Simulation summary

Crystal & Case & Method & Remark & log₁₀[k(200 °C)/s⁻¹] & log₁₀[k(300 °C)/s⁻¹] & log₁₀[k(400 °C)/s⁻¹] \\
\hline
N diffusion into the Si-terminated ZrSi2(021) surface & axes c < a < b, the most weakly bound atom of an adsorbed layer of 9.8 N atoms/nm² (6 per cell), with the others left on the surface, from its most stable site up to 2.58 Å deep to that 2.58 to 5.16 Å deep & BEEF-vdW + harmonic transition-state theory on rescaled rev-vdW-DF2 geometries and vibrations & not checked against measurements; the layer reconstructs the surface, and other reconstructions may be lower; metastable, as a structure with one of the layer's atoms under the surface lies lower & -12.1 & -7.7 & -4.7 \\